DFT results

formula	system	theory	remark	energy of the transition state relative to the neutral passivated site alone and a hole at the valence-band edge of InAs [eV]	final-state energy relative to the neutral passivated site and a hole at the valence-band top of InAs [eV]
In DB (neighbors: 2 As, 1 O) near the HfO2/InAs(001) interface (In-terminated InAs)	0.3 Å into the InAs from interface 1, the upper cation-terminated (001) face of InAs against HfO2, total charge +1, reaction: In-H → bare In + H in a nearby bond	HSE06 hybrid DFT	one path at one site in one model; the bonds that change differ from those named; an end point may not be fully relaxed; not checked against measurements	0.71	0.38